Computed values

## Mn4CoNi3As4 in P-43m
DFT (r2SCAN) results
formation energy: -0.37 eV atom⁻¹

## Zn3ZrS5 in Pmn21, no spin
r2SCAN+rVV10 results
formation energy: -1.23 eV atom⁻¹

## Ba3NiPd5 in Imm2
DFT (PBEsol) results
formation energy: -0.50 eV atom⁻¹

## monocalcium aluminate (CaAl2O4) in P21/m
DFT (r2SCAN) results
formation energy: -3.34 eV atom⁻¹
expt.: CaAl2O4 (orthorhombic): formation enthalpy -2326 kJ/mol, or -3.444 eV/atom

## Mg3MnO4 in Pm-3m
r2SCAN+U results
formation energy: -2.75 eV atom⁻¹

## CrCuMgSnVZn in C2/m
DFT (r2SCAN) results
formation energy: -0.09 eV atom⁻¹

## AgC3Zn5 in P6mm
DFT (r2SCAN) results
formation energy: 0.12 eV atom⁻¹

## Cu6Si11V12 in C2/c, non-spin-polarized
DFT (r2SCAN) results
formation energy: -0.42 eV atom⁻¹

## MgNb2O8V2 in P21212
r2SCAN+U results
formation energy: -2.73 eV atom⁻¹

## InTaV2 in Cmmm
DFT (r2SCAN) results
formation energy: -0.11 eV atom⁻¹

## NiO4Ta in I41md
hybrid DFT (HSE06) results
formation energy: -2.10 eV atom⁻¹

## Nb2O9V4 in Cc
hybrid DFT (HSE06) results
formation energy: -2.60 eV atom⁻¹

## Mo2O7Si2 in P21/c
r2SCAN+U results
formation energy: -2.53 eV atom⁻¹

## CInLu3 in Cmcm
DFT (r2SCAN) results
formation energy: -0.57 eV atom⁻¹

## SbSe4Si in P-1
r2SCAN+rVV10 results
formation energy: -0.34 eV atom⁻¹

## NiSc2O5 in P21/m
r2SCAN+U results
formation energy: -2.51 eV atom⁻¹

## CuV in P4/mmm
DFT (r2SCAN) results
formation energy: 0.16 eV atom⁻¹

## lithium orthoniobate (Li3NbO4) in C2/m
DFT (r2SCAN) results
formation energy: -2.61 eV atom⁻¹

## N4TaTbTi in Pnma
DFT (r2SCAN) results
formation energy: -1.65 eV atom⁻¹

## AlFe4GeO8 in P21
DFT (r2SCAN) results
formation energy: -1.86 eV atom⁻¹

## CVZn in P4/nmm
DFT (r2SCAN) results
formation energy: -0.33 eV atom⁻¹

## Y4InAl3 in P4/mmm
DFT (r2SCAN) results
formation energy: -0.48 eV atom⁻¹

## InLaN5Sc3 in R3m
DFT (r2SCAN) results
formation energy: -1.48 eV atom⁻¹

## AlLiMgTe4Zn in I-4
r2SCAN+rVV10 results
formation energy: -0.78 eV atom⁻¹

## MoNi4P in Pnma
DFT (r2SCAN) results
formation energy: -0.25 eV atom⁻¹

## O7SrW2 in P-1
DFT (r2SCAN) results
formation energy: -2.63 eV atom⁻¹

## scandium oxide (Sc2O3) in Immm, non-spin-polarized
r2SCAN+U results
formation energy: -3.87 eV atom⁻¹
expt.: Sc2O3 (Ia-3): formation enthalpy -1910.6 kJ/mol, or -3.9604 eV/atom

## β-copper(II) orthovanadate
r2SCAN+U results
formation energy: -1.64 eV atom⁻¹

## BaMgTe4Ti in I-4
r2SCAN+rVV10 results
formation energy: -1.11 eV atom⁻¹

## CrN4Th2 in I4/mmm
DFT (r2SCAN) results
formation energy: -1.52 eV atom⁻¹

## SiSrZr in Pmmn
DFT (r2SCAN) results
formation energy: -0.62 eV atom⁻¹

## O6Ta3Ti in P6322
r2SCAN+U results
formation energy: -2.79 eV atom⁻¹